Simulation summary

We ran GGA-PBEsol on Nb6PtCd (space group Pm-3) and found that its logarithmic average phonon frequency ω_log is 12.5 meV, its London penetration depth λL in the clean limit is 91 nm, its superconducting coherence length in the clean limit is 7 nm, its spread of SC gap Δ(k) over the FS is 33 % and its electron–phonon coupling constant times mean square phonon energy is 359 meV².
We ran HSE on CsClF4 (space group I4/mcm, No. 140) and found that its calculated Eg (direct) is 5.94 eV, its theoretical density is 3.03 g/cm³ and its formation energy with respect to competing phases is -54 meV atom⁻¹.